First-principles data

Task: estimate the transition-state theory on rev-vdW-DF2//r2SCAN+rVV10 result for the reaction O-H* + HfCp(NMe2)3 → O-Hf(C5H5)(NMe2)2* + HNMe2 (HfCp(NMe2)3 = (cyclopentadienyl)tris(dimethylamido)hafnium) at a full inhibitor layer of trimethoxy(propyl)silane (bound by Si(nPr)(OMe)3 + H* → SiC5H13O2* + CH4O; 2.8 per nm²), less one molecule per cell, on amorphous SiO$_{2}$ surface bearing 4.1 OH groups per nm² (1.45 nm² cell, gas at 10 Pa) (remark: not checked against measurements; from a constrained structure, not a true saddle; one patch of a glass that a learned potential made; the slab has a lower form; the top may be a constrained point on the way into the layer; with estimated vibrations).
Answer: log10 of the net rate per site in s⁻¹, ignoring competing reactions (150 °C) -12.0, log10 of the net rate per site in s⁻¹, ignoring competing reactions (250 °C) -10.7 and log10 of the net rate per site in s⁻¹, ignoring competing reactions (350 °C) -9.8

Q: What does transition-state theory on r2SCAN+rVV10 give for the reaction aniline → C6H6N* + H* (by C-H scission) on bare Ru(10-10) (0.92 nm² cell, gas at 10 Pa) (remark: this method missed its lab check on sticking probabilities; assumes that the H is carried off; r2SCAN+rVV10's magnetism here may be an artefact)?
A: The log10 of the net rate per site in s⁻¹, ignoring competing reactions (150 °C) is 4.4, the log10 of the net rate per site in s⁻¹, ignoring competing reactions (250 °C) is 4.4, the log10 of the net rate per site in s⁻¹, ignoring competing reactions (350 °C) is 4.3 and the log10 of the net rate per site in s⁻¹, ignoring competing reactions (450 °C) is 4.3.